G₀W₀@r²SCAN (with r²SCAN's spin-orbit coupling added) run on beta-CsSiH3 finished: calculated Eg^dir (G0W0+SOC) = 4.05 eV, calculated direct QP gap minus fundamental QP gap (G_0W_0, SOC included) = 0.26 eV